otherwise clean Si(001)-(2×1) surface, band of the Si-Cl stretch of Cl bonded to Si (mixed with the motion of the slab's own bonds; one mode per cell) at the reacting site before the step Cl* + H* → HCl(g) (at neighbouring atoms of two dimers in one row (Si-Cl and Ge-H)), 2.4 nm² cell by r2SCAN+rVV10 (remark: not checked against measurements; this method's intensities are noisy on Si and Ge, and weak ones by twofold or more) => IIR per cell (E ⊥ surface) 26 km/mol
amorphous SiO2 with 4.1 OH per nm², band of the bend of OH bonded to Si (mixed with the Si-O stretch of OH bonded to Si; the 3rd highest in wavenumber of 3 such; 2 modes per cell) at the reacting site before the step O-H* + SiH3(NiPr2) → O-SiH3* + HNiPr2, 1.5 nm² cell by PBEsol (remark: not checked against measurements; one small patch, and a learned potential made the glass; less sure, as it couples to atoms that were held) => IIR per cell (E ⊥ surface) 92 km/mol